## 3R-TaS2
LDA results
electronic DOS in a window of about ±0.2 eV centered on the Fermi energy: 0.745 states/eV per atom
average vF: 2.786 10⁵ m/s

## Hf2P3I3 (Pm)
PBE+D3(BJ) results
electronic DOS in a window of about ±0.2 eV centered on the Fermi energy: 0.175 states/eV per atom

## AgSn2 (I4/mmm)
PBE results
electronic DOS in a window of about ±0.2 eV centered on the Fermi energy: 0.405 states/eV per atom

## fluorite-type TiH2
PBEsol results
electronic DOS in a window of about ±0.2 eV centered on the Fermi energy: 0.580 states/eV per atom
average vF: 1.909 10⁵ m/s

## FeNi (11-20) (P-6m2), d_slab = 5.0 Å
vdW-DF-C09 results
electronic DOS in a window of about ±0.2 eV centered on the Fermi energy: 1.065 states/eV per atom
spin polarisation of the electronic states near the Fermi level: -63.45 %
maximum atom-resolved spin moment: 3.079 Bohr magnetons

## CoNiCu (P3m1)
PBEsol results
electronic DOS in a window of about ±0.2 eV centered on the Fermi energy: 1.056 states/eV per atom
average vF: 3.010 10⁵ m/s
spin polarisation of the electronic states near the Fermi level: -67.26 %
maximum atom-resolved spin moment: 1.570 Bohr magnetons

## CoSi2, (111) slab, thickness t ≈ 12 Å
PBE results
electronic DOS in a window of about ±0.2 eV centered on the Fermi energy: 0.535 states/eV per atom

## Heusler MnRh2Sn (Fm-3m), (110) surface, 4.4 Å film
PBEsol results
electronic DOS in a window of about ±0.2 eV centered on the Fermi energy: 0.749 states/eV per atom
spin polarisation of the electronic states near the Fermi level: 28.36 %
maximum atom-resolved spin moment: 3.687 Bohr magnetons

## orthorhombic PtSi (001), d_slab = 9.0 Å
PBE results
electronic DOS in a window of about ±0.2 eV centered on the Fermi energy: 0.397 states/eV per atom

## hexagonal diamond Sn (0001), d_slab = 15.2 Å, hydrogen termination
revPBE+D3(BJ) results
remark: doubtful
electronic DOS in a window of about ±0.2 eV centered on the Fermi energy: 0.022 states/eV per atom

## PtCuAl4 (11-20) (R-3m), d_slab = 4.1 Å
r²SCAN results
electronic DOS in a window of about ±0.2 eV centered on the Fermi energy: 0.539 states/eV per atom

## NaFeAs (P4/nmm)
r²SCAN results
remark: doubtful
electronic DOS in a window of about ±0.2 eV centered on the Fermi energy: 0.462 states/eV per atom

## Ag, (001) film, about 10 Å thick, with Au for the outermost Ag
WC results
electronic DOS in a window of about ±0.2 eV centered on the Fermi energy: 0.276 states/eV per atom

## Cu2STe (P4mm)
r²SCAN results
electronic DOS in a window of about ±0.2 eV centered on the Fermi energy: 0.579 states/eV per atom
average vF: 4.586 10⁵ m/s

## MnNi2Ge2 (Cmcm)
r²SCAN results
remark: doubtful
electronic DOS in a window of about ±0.2 eV centered on the Fermi energy: 1.323 states/eV per atom

## CoTe2 (P-3m1)
rev-vdW-DF2 results
electronic DOS in a window of about ±0.2 eV centered on the Fermi energy: 0.505 states/eV per atom
average vF: 5.680 10⁵ m/s

## Hf2ZrCN2 (Imm2)
PBE results
electronic DOS in a window of about ±0.2 eV centered on the Fermi energy: 0.268 states/eV per atom

## TaWMo2 (110) (Fm-3m), d_slab = 9.1 Å
PBE results
electronic DOS in a window of about ±0.2 eV centered on the Fermi energy: 0.752 states/eV per atom

## SnSi, (100) slab, thickness t ≈ 11 Å
LDA results
electronic DOS in a window of about ±0.2 eV centered on the Fermi energy: 0.438 states/eV per atom

## TaSSe (P21/m), sheet, 2 layers
r2SCAN+D3(BJ) results
electronic DOS in a window of about ±0.2 eV centered on the Fermi energy: 0.461 states/eV per atom

## TiNiGe2 (100) (Pmn2_1), d_slab = 3.9 Å
PBEsol results
electronic DOS in a window of about ±0.2 eV centered on the Fermi energy: 0.618 states/eV per atom

## TiWSi4 (010) (Amm2), d_slab = 5.0 Å
PBEsol results
electronic DOS in a window of about ±0.2 eV centered on the Fermi energy: 0.559 states/eV per atom

## PdNiGe (P4/nmm)
WC results
electronic DOS in a window of about ±0.2 eV centered on the Fermi energy: 0.180 states/eV per atom

## CoNiSi4 (R-3m), (10-10) surface, 4.4 Å film
LDA results
electronic DOS in a window of about ±0.2 eV centered on the Fermi energy: 0.442 states/eV per atom

## Ir3Rh (C2/m)
LDA results
electronic DOS in a window of about ±0.2 eV centered on the Fermi energy: 0.968 states/eV per atom
average vF: 5.712 10⁵ m/s

## ZrTiGe2Si2 (C2)
optB86b-vdW results
electronic DOS in a window of about ±0.2 eV centered on the Fermi energy: 0.350 states/eV per atom

## Cu (Fm-3m)
revPBE results
electronic DOS in a window of about ±0.2 eV centered on the Fermi energy: 0.308 states/eV per atom
average vF: 10.76 10⁵ m/s

## rutile-type WO2 (100), d_slab = 7.5 Å
PBEsol results
electronic DOS in a window of about ±0.2 eV centered on the Fermi energy: 0.370 states/eV per atom

## Ta, (111) slab, t ≈ 10 Å, outermost Ta atoms replaced with Nb
LDA (VWN) results
electronic DOS in a window of about ±0.2 eV centered on the Fermi energy: 1.235 states/eV per atom

## Si3CGe2 (P3m1), (11-20) surface, 7.3 Å film
PBE results
electronic DOS in a window of about ±0.2 eV centered on the Fermi energy: 0.224 states/eV per atom

## GaAl2N2As (100) (I-4m2), d_slab = 8.4 Å
PBEsol results
electronic DOS in a window of about ±0.2 eV centered on the Fermi energy: 0.092 states/eV per atom

## PdCd3 (Pm-3m)
PBEsol results
remark: doubtful
electronic DOS in a window of about ±0.2 eV centered on the Fermi energy: 0.308 states/eV per atom